Simulation summary

tetragonal In2SnTe (space group I-42d), start: HSE06 by G₀W₀@HSE06 → lowest direct HSE06+G0W0 bandgap 0.35 eV, difference between the lowest direct and fundamental band gaps (E_dir − Eg) from G₀W₀ on top of HSE06 0.00 eV
rhombohedral CI2Sc2 (space group R-3m), start: HSE06 by G₀W₀@HSE06 → lowest direct HSE06+G0W0 bandgap 2.19 eV, difference between the lowest direct and fundamental band gaps (E_dir − Eg) from G₀W₀ on top of HSE06 1.05 eV
rhombohedral Bi3InTe6 (space group R3m), start: HSE06 by G₀W₀@HSE06 → lowest direct HSE06+G0W0 bandgap 1.03 eV, difference between the lowest direct and fundamental band gaps (E_dir − Eg) from G₀W₀ on top of HSE06 0.45 eV
monoclinic AgGaS3Zn (space group Cm), start: HSE06 by G₀W₀@HSE06 → lowest direct HSE06+G0W0 bandgap 2.41 eV, difference between the lowest direct and fundamental band gaps (E_dir − Eg) from G₀W₀ on top of HSE06 0.04 eV
orthorhombic GeTe3Zr (space group Pnma), start: HSE06 by G₀W₀@HSE06 → lowest direct HSE06+G0W0 bandgap 0.38 eV, difference between the lowest direct and fundamental band gaps (E_dir − Eg) from G₀W₀ on top of HSE06 0.00 eV